DFT results

Zr₂Ti₃Nb [#187] was studied in r²SCAN (remark: doubtful: the cell and its end members may not have kept one structure), where its energy of mixing ΔE_mix (reference states: ZrTi₂ and ZrNb₂, both in space group P6̄m2) equals 14.44 meV per atom.